Calculated properties

| Compound | Symmetry | Method | Remark | Result |
|---|---|---|---|---|
| trigonal TiCo2Sn2 intermetallic | P-3m1, #164 | r2SCAN meta-GGA | - | volume 16 Å³ per atom |
| monoclinic Li7Ag5Se6 (lithium silver selenide) | C2, #5 | r2SCAN meta-GGA | - | calculated band gap 1.3 eV |
| orthorhombic Li4GeO5 | Pmn21, #31 | a learned potential, on a structure that the potential relaxed and DFT didn't | - | volume by a learned potential, on a structure that it relaxed and DFT didn't 8.24 Å³ per atom; formation energy by a learned potential, on a structure that it relaxed and DFT didn't -1.929 eV per atom; energy above rivals by a learned potential, on a structure that it relaxed and DFT didn't 131 meV per atom |
| tetragonal BaNi4Ge4 (barium nickel germanide) | I4/m, #87 | r2SCAN meta-GGA | - | volume 17 Å³ per atom |
| monoclinic BaNi3O6 (barium nickel oxide) | C2/m, #12 | r2SCAN+U | - | energy of formation -1.4 eV per atom |
| hexagonal Ru3Ir intermetallic | P63/mmc, #194 | r2SCAN meta-GGA | - | density 15.06 g/cm³; cohesive energy 6.56 eV/atom; states at Fermi level 0.74 per eV per atom |
| rhombohedral RbYS2 (rubidium yttrium sulfide) | R-3m, #166 | HSE06 hybrid DFT | - | net moment 0.0 μB per atom |
| SrCd2Ga2 | I4/mmm | r2SCAN meta-GGA | - | volume 23 Å³ per atom |
| tetragonal KRu2As2 (potassium ruthenium arsenide) | I4/mmm, #139 | r2SCAN+rVV10 | - | net moment 0.0 μB per atom |
| Fr3AlCl6 | P21/c | r2SCAN+rVV10 | - | volume 34 Å³ per atom |
| NaTlO | P3m1 | r2SCAN meta-GGA | - | density 7.26 g/cm³; energy above competing phases -33 meV/atom; cohesive energy 3.08 eV/atom |
| Mg2Al2SbN5 | P21 | diffusion Monte Carlo on cohesion (with LDA's fixed nodes) | - | cohesive energy by diffusion Monte Carlo 4.71 eV per atom |
| cubic ZrPd3 intermetallic | Pm-3m, #221 | r2SCAN meta-GGA | - | density 10.66 g/cm³; energy above competing phases 27 meV/atom; cohesive energy 5.32 eV/atom; states at Fermi level 0.25 per eV per atom |
| tetragonal RbVF4 (rubidium vanadium fluoride) | P4/mmm, #123 | r2SCAN+U | - | largest atomic moment 1.50 μB; magnetisation 0.00 T; lead of parallel spins over the best other order -22 meV per magnetic atom |
| hexagonal NiRu3Rh2 intermetallic | P-62m, #189 | DFT (PBEsol) | - | volume 13 Å³ per atom |
| triclinic VCrBO7 | P1, #1 | r2SCAN+U | - | volume 15 Å³ per atom |
| tetragonal SrEuCo4P4 (strontium europium cobalt phosphide) | P4/mmm, #123 | r2SCAN meta-GGA | - | density 6.24 g/cm³; energy above competing phases -1 meV/atom; cohesive energy 4.52 eV/atom; states at Fermi level 0.55 per eV per atom |
| rhombohedral Ba2Ag2Te2S | R-3m, #166 | DFT (PBE) | - | density 5.73 g/cm³; energy above competing phases 26 meV/atom; cohesive energy 3.54 eV/atom |
| tetragonal MnCrF6 (manganese chromium fluoride) | I4/mmm, #139 | r2SCAN meta-GGA | - | volume 14 Å³ per atom |
| hexagonal Mn3Ge2Sb | P-6m2, #187 | r2SCAN meta-GGA | - | calculated band gap 0.0 eV |
| monoclinic EuTa2O6 (europium tantalum oxide) | C2/m, #12 | DFT (PBE) | - | largest atomic moment 6.59 μB; magnetisation 0.61 T; size of the spin polarisation at Fermi level 83 %; lead of parallel spins over the best other order 1 meV per magnetic atom |
| orthorhombic Fr5Cu4O9 (francium copper oxide) | Immm, #71 | r2SCAN meta-GGA | - | volume 24 Å³ per atom |
| hexagonal Ho3NiAl3Si2 (holmium nickel aluminum silicide) | P-62m, #189 | DFT (PBE) | 4f moments left out | net moment 0.0 μB per atom |
| monoclinic BeBaSiO4 | Cm, #8 | PBE0 | - | calculated band gap 7.1 eV |